La8Bi5Te (I-4, no. 82) by r²SCAN → V/N 34.3 A^3/atom
CaF2 (110) [Fm-3m]/NaTmS2 (10-14) [R-3m] heterojunction, lattice match 2 by r2SCAN+rVV10 with HSE06 band edges (remark: 4f levels left out) → valence band offset of CaF2 with respect to NaTmS2 -4.65 eV, conduction band offset of CaF2 with respect to NaTmS2 1.68 eV
Cu (100) [Fm-3m] on YN (100) [Fm-3m] by r2SCAN+rVV10 with HSE06 band edges (remark: this method failed a lab check: a barrier's change between two metals on one substrate) → electron barrier height -0.186 eV, hole barrier height 1.25 eV
MgCl2 (0001) [P-3m1] on a CsHgF3 (100) [Pm-3m] substrate by r2SCAN+rVV10 → work of separation W_sep 0.265 J/m^2, smallest cross-interface atomic separation 2.91 Å, interface dipole Δ -0.476 eV
CdF2 (110) [Fm-3m] on a CaTiO3 (100) [Pnma] substrate by r2SCAN+rVV10 → work of separation W_sep 1.33 J/m^2, smallest cross-interface atomic separation 2.03 Å, interface dipole Δ -1.10 eV
CdBr2 (0001) [P63mc]/AuBr (001) [P42/ncm] heterojunction by r2SCAN+rVV10 with HSE06 band edges → valence band offset of CdBr2 with respect to AuBr -2.13 eV, conduction band offset of CdBr2 with respect to AuBr -0.750 eV
La (0001) [P63/mmc] on an Y6WO12 (11-20) [R-3] substrate by r2SCAN+rVV10 (remark: this method failed a lab check: work of separation) → work of separation W_sep 1.68 J/m^2
R-3m NaTmS2(10-14) on Pm-3m KMgF3(100) by r2SCAN+rVV10 → work of separation W_sep 0.923 J/m^2, smallest cross-interface atomic separation 2.49 Å, interface dipole Δ 0.904 eV
TaP (101) [I41md] on an YScO3 (001) [Pnma] substrate by r2SCAN+rVV10 (remark: this method failed a lab check: work of separation) → work of separation W_sep 2.44 J/m^2
Si2N2O (110) [Cmc21] on an InS (010) [Pnnm] substrate by r2SCAN+rVV10 → work of separation W_sep 1.03 J/m^2, smallest cross-interface atomic separation 2.17 Å, interface dipole Δ -0.215 eV
Pbcm PbO(100) on P-3m1 CaMg2Sb2(0001), fit 2 by r2SCAN+rVV10 with HSE06 band edges → valence band offset of PbO with respect to CaMg2Sb2 -1.89 eV, conduction band offset of PbO with respect to CaMg2Sb2 -0.161 eV
Ag (100) [Fm-3m] on a Ba5Sb4 (100) [Cmce] substrate by r2SCAN+rVV10 → smallest cross-interface atomic separation 2.89 Å, interface dipole Δ 0.294 eV
Nb (110)–LaScO3 (100) interface by r2SCAN+rVV10 (remark: this method failed a lab check: a work of adhesion's change between two substrates) → work of separation W_sep 2.04 J/m^2, adhesion work (no more than twice the surface energy of the metal) 2.04 J/m^2, Young's contact angle 100 °
SnS on PbI2 by r2SCAN+rVV10 with HSE06 band edges (remark: this method failed a lab check: barrier for holes) → valence band offset of PbI2 with respect to SnS -1.71 eV
Sb (0001) [R-3m] on a Ti3AlC2 (0001) [P63/mmc] substrate by r2SCAN+rVV10 → work of separation W_sep 2.17 J/m^2, smallest cross-interface atomic separation 2.65 Å, junction contact potential -0.782 eV
LaGaO3/KTaO3 heterojunction grown on KTaO3(001) by a dielectric-dependent hybrid with spin–orbit coupling (remark: this method failed a lab check: barrier for electrons) → conduction band offset of KTaO3 with respect to LaGaO3 -1.75 eV
ZnS (110) [F-43m]/CuGaS2 (110) [I-42d] heterojunction by r2SCAN+rVV10 with HSE06 band edges → valence band offset of ZnS with respect to CuGaS2 -0.915 eV, conduction band offset of ZnS with respect to CuGaS2 0.306 eV
Ag2F (01-11) [P-3m1] on a ZnS (10-10) [P63mc] substrate by r2SCAN+rVV10 (remark: this method failed a lab check: work of separation) → work of separation W_sep 1.09 J/m^2
Pmn21 Cu2ZnSiS4(010) on P42/nmc ZrO2(101), fit 2 by r2SCAN+rVV10 → work of separation W_sep 0.772 J/m^2, smallest cross-interface atomic separation 2.00 Å, interface dipole Δ 0.273 eV
Ge/AlGaAs (Al fraction 0.8125) heterojunction grown on Ge(110) by HSE06 with spin–orbit coupling → valence band offset of Ge with respect to Al0.8125Ga0.1875As 1.13 eV, calculated energy gap of Ge 0.716 eV, calculated energy gap of Al0.8125Ga0.1875As 1.96 eV
TiAl3 (101) [I4/mmm] on a K2PtS2 (011) [Immm] substrate by r2SCAN+rVV10 → smallest cross-interface atomic separation 2.39 Å, interface dipole Δ 2.76 eV
HfO2 (001) [P42/nmc] on an IrF3 (10-14) [R-3c] substrate by r2SCAN+rVV10 → work of separation W_sep 2.50 J/m^2, smallest cross-interface atomic separation 2.00 Å, interface dipole Δ -0.838 eV
MoS2 (0001) [P63/mmc]/FeF2 (101) [P42/mnm] heterojunction by r2SCAN+rVV10 with HSE06 band edges → valence band offset of MoS2 with respect to FeF2 0.420 eV, conduction band offset of MoS2 with respect to FeF2 -1.84 eV
BaSe (100) [Fm-3m]/Ge (111) [Fd-3m] heterojunction by r2SCAN+rVV10 with HSE06 band edges → valence band offset of BaSe with respect to Ge -2.16 eV, conduction band offset of BaSe with respect to Ge -0.165 eV